{"formula": "yttrium aluminum oxide (YAlO3)", "sg": "R3", "xc": "DFT (PBE)", "remark": "doubtful: the result may have an error that comes from the set-up or the analysis", "average distance from the Y site to its first coordination shell [angstrom]": 2.242}
{"formula": "yttrium aluminum oxide (Y3AlO6)", "sg": "Cm", "xc": "DFT (PBE)", "average distance from the Y site to its first coordination shell [angstrom]": 2.274}